DFT results

We ran harmonic transition-state theory on RPBE//rev-vdW-DF2 on the reaction Ir(EtCp)(chd)* → Ir(cyclo[CH2CHCHCHCHCH])(EtCp)* + H* on Ir(111) precovered with 5.6 CO per nm² (1.61 nm² cell, chd: 1,3-cyclohexadiene) (remark: any barrier to entering the layer is left out; may be too fast, as any rise to the separated fragments isn't counted) and found that its log10(reaction probability per collision from the gas) at 300 °C, site blocking by the layer ignored is -18.6. We ran RPBE//rev-vdW-DF2 on the reaction Co(iPr-amd)2* → Co(CH3CH(CH3)NC(CH2)NCH(CH3)CH3)(iPr-amd)* + H* on Si-terminated CoSi2(111) precovered with 0.7 iPr-amd per nm² (1.49 nm² cell, iPr-amd: N,N'-diisopropylacetamidinate) (remark: the barrier may be far too high, as the path may not begin at the reactant's lowest pose; may be bound too weakly, as this method favours another spin; the reactant is unbound in this method, so this means little; the top lies below the separated reactants or products) and found that its activation energy (Ea) relative to the adsorbed reactant state is -0.95 eV. We ran RPBE on rescaled rev-vdW-DF2 geometries on migration of the N atom deeper into Rh at its (100) surface (N_ads → N_sub for the weakest-bound of 6 adatoms per cell (10.4 atoms nm⁻²), minimum-energy sites, subsurface site taken within the first 2.15 Å, coadsorbates staying on the surface) (remark: not checked against measurements; metastable, as a structure with two adatoms bonded lies lower; a lower route may have been missed) and found that its overall electronic energy barrier (w/o ZPVE) is 0.72 eV. We ran r²SCAN + T-matrix on F substituting for P in zinc-blende BP (q = -1, S = 1/2, F displaced from the lattice site) (remark: not checked against measurements; leaves out scattering by the defect's spin or reorientation) and found that its lowest phonon scattering resonance frequency (sharp or broad) from phase-shift analysis is 4.7 THz. When N2O adsorbate on a clean In0.5Ga0.5As(110) substrate (molecular adsorption, coverage 0.69 nm⁻²) is calculated with r²SCAN+rVV10 (remark: this method missed its lab check; the alloy is an ordered stand-in), the adsorption energy E_ads (negative = exothermic) is -0.35 eV. We ran rev-vdW-DF2//r²SCAN+rVV10 on the etch step (*O)SiF3 + *Si-F → *O-*Si + SiF4(g) (SiF4 leaving, with a neighbour's F; once the site has reacted with 1 HF) on α-quartz SiO2(0001) surface with 9.7 F atoms/nm² (lateral cell size: 1.44 nm²) (remark: r2SCAN+rVV10 missed its lab check on barriers) and found that its Ea is 2.84 eV and its reverse barrier height measured from the adsorbed product state is 0.73 eV. We ran HSE06 on r²SCAN+rVV10 geometries on monoclinic (P21/c) HfO2 with Pr on 12.5% of the cation sites and compensating vacancies on 3.12% of the O sites (stress-free, one quasi-random Hf28Pr4O62 cell) (remark: not checked against measurements; the polar phase is strongly distorted) and found that its energy difference from the polar Pca2_1 phase, E − E(Pca2_1) is -32.2 meV per formula unit. When Pca2₁ Hf0.5Zr0.5O2 with 6.25% Ba on cation sites, compensated by vacancies on 3.12% of O sites ((001) film, -2% biaxial strain, one Hf15Zr15Ba2O62 SQS, lowest-barrier unconstrained switching path found, 32 f.u.) is calculated with r²SCAN+rVV10 (remark: not checked against measurements; the path passes a structure below both polar states), the energy barrier for polarization reversal is 10.8 meV per formula unit. We ran ωB97X-D3(BJ) on the gas-phase protolysis Nb(NH2)F4 + NH3 → Nb(NH2)2F3 + HF and found that its ΔS of reaction at 1 bar and 298 K is -4.5 J/(mol K) and its ZPE correction to ΔH_rxn is -6.3 kJ/mol. We ran PBEsol ΔSCF on r²SCAN+rVV10 geometries on a C atom (in CH3; bonded to 3 H, and to 3 Ta of the surface) of the adsorbed product of the step GaMe3 → GaMe2* + Me* on bare Ta(110) surface (θ = 0.81 nm⁻²) (remark: not checked against measurements; the product may have lower forms) and found that its work-function-corrected C 1s BE shift (adsorbate-free surface Φ added) relative to C coordinated to 3 H and one Ga in trimethylgallium (TMG) vapor is -0.48 eV. When B in an interstitial position in zinc-blende CdTe is calculated with r²SCAN+rVV10 with HSE06 band edges (remark: a lower state may be missing), the max. stable charge state q is 3 e. When Pd substituting for Te in paratellurite (TeO2) is calculated with HSE06 (remark: less sure for a partly filled d or f shell; a charge may not be stable; the carriers may be the host's own; the host's gap may be too narrow), the trap level Et − Ev (-3/-4) is 4.03 eV and the trap depth Ec − Et (-3/-4) is 0.17 eV.